First-principles data

## Mn3HgS2Se2 (space group R3m)
GGA-PBEsol results
average volume per atom: 23.9 A^3/atom

## TiSn2O6 (space group P-31c)
r²SCAN results
average volume per atom: 11.4 A^3/atom

## Ti3Si5C8 (space group P3m1), -1% biaxial strain in the (11-20) plane
GGA-PBEsol results
average volume per atom: 11.2 A^3/atom

## MgCd2Sn2Se5 (space group R-3m)
HSE results
average volume per atom: 24.2 A^3/atom

## CrIr3 (space group P6_3/mmc), +0.75% uniaxial strain along [0001]
r²SCAN results
remark: doubtful
average volume per atom: 13.7 A^3/atom

## AsS2 (space group Pa-3)
DFT-LDA results
average volume per atom: 18.4 A^3/atom

## SrAuSn2 (space group Cmcm), -2% uniaxial strain along [100]
r²SCAN results
average volume per atom: 27.4 A^3/atom

## V4C3 (space group R-3m)
MACE-MPA-0 (machine-learned potential) results
average volume per atom: 9.8 A^3/atom

## Mn2RuC6N6 (space group P-31m)
r²SCAN results
average volume per atom: 14.1 A^3/atom

## CuMnGaS3 (space group P1), spins parallel
WC results
average volume per atom: 19.3 A^3/atom

## Rh4NiMn5 (space group P3m1)
GGA-PBEsol results
average volume per atom: 11.7 A^3/atom

## YAlN2 (space group C2/m)
DFT-LDA results
average volume per atom: 11.3 A^3/atom

## TlSe-type InGaSe2 (space group I4/mcm)
PET-OMAD-S (machine-learned potential) results
average volume per atom: 24.6 A^3/atom

## Be2SnPbAs4 (space group I-4), at 1 GPa
HSE results
average volume per atom: 22.2 A^3/atom

## ScIn3AlN5 (space group Imm2)
r2SCAN+SOC results
average volume per atom: 14.2 A^3/atom

## MnFe3Ni12 (space group P4/mmm)
PET-OMat-S (machine-learned potential) results
average volume per atom: 11.1 A^3/atom

## MgZrTe2 (space group P63/mmc)
vdW-DF2 results
average volume per atom: 28.3 A^3/atom

## BaCuGa3 (space group I4mm), +0.8% biaxial strain in the (001) plane
GGA-PBEsol results
average volume per atom: 21.0 A^3/atom

## Ba3NaTa4Ir4 (space group I4mm)
PET-MAD-S 1.6 (machine-learned potential) results
average volume per atom: 27.2 A^3/atom

## TiPt3Au2 (space group Cmmm)
r2SCAN+rVV10 results
average volume per atom: 15.7 A^3/atom

## Zr3GeP (space group Cm), Cm order with 50% unlike pairs
PET-OMAD-S (machine-learned potential) results
average volume per atom: 19.7 A^3/atom

## ε-FeSi (space group P213)
DFT-LDA results
average volume per atom: 10.5 A^3/atom

## Hf4InC2Sb (space group P-6m2)
GGA-PBEsol results
average volume per atom: 17.1 A^3/atom

## Ta2Cr3C2N3 (space group P3m1), -1.5% biaxial strain in the (0001) plane
PET-OMAD-S (machine-learned potential) results
average volume per atom: 9.0 A^3/atom